Simulation summary

## amorphous InZnO_x (In/Zn = 1/5), Zn atom (neighbours O at 1.91, 1.95 and 1.99 Å; H at 1.71 Å; nearest metal Zn at 2.82 Å; 1.71 Å from the defect) at an O vacancy holding two H (charge 0; as two H on metals; the missing O was bonded to 4 Zn; nearest metals Zn at 1.7 Å, Zn at 2.0 Å, Zn at 2.1 Å, Zn at 2.6 Å and In at 3.1 Å)
LAK on r2SCAN geometries results
remark: such values missed their lab check; a learned potential made the glass
⁶⁷Zn quadrupolar coupling constant C_Q: 20.0 MHz
quadrupolar asymmetry parameter ηQ: 0.59

## amorphous indium gallium zinc oxide with an atomic ratio of In:Ga:Zn = 1:3:6, Zn atom (bonded to 3 O and 1 H; to 4 O without the defect; 1.97 Å from the defect) at an O vacancy holding one H (charge -1; as H on metal; the missing O was bonded to 1 Ga and 3 Zn; nearest metals Ga at 1.8 Å, Zn at 2.0 Å, Zn at 2.0 Å, Zn at 2.6 Å and In at 3.3 Å)
HSE06 on r2SCAN geometries results
remark: such values missed their lab check; a learned potential made the glass; it may ionize in a larger cell; metals trap two of the electrons, and in HSE06 such forms are almost never as stable as charge +1
⁶⁷Zn quadrupolar coupling constant C_Q: 47.9 MHz